First-principles data

Calculations on In₃GaAlAs₅ (R3m) with PBEsol yield a polycrystalline shear modulus in the Voigt-Reuss-Hill approximation of 30.21 GPa, a modulus of elasticity (Hill average) of 77.62 GPa, an elastic stiffness constant C11 of 104.8 GPa, an elastic stiffness constant C12 of 40.36 GPa, an elastic stiffness constant C13 of 33.70 GPa and an elastic stiffness constant C33 of 116.0 GPa.
Calculations on Mg₄Mn₄Sn₃Ge (I4mm) with PBEsol yield a total magnetic moment per atom of 0.7 μB per atom.
With BEEF-vdW, we obtain for CsCaP (P4/nmm) an elastic stiffness constant C13 of 12.84 GPa, an elastic stiffness constant C33 of 28.75 GPa, an elastic stiffness constant C44 of 7.11 GPa, a Poisson's ratio ν_H in the Hill approximation of 0.260, an aggregate compressional wave velocity V_P of 3.388 km/s and a v_t (polycrystal) of 1.929 km/s.
With PET-OMat-S+D3(BJ) (machine-learned potential), we obtain for CsZnAs (P6̄m2) a compression modulus of 32 GPa.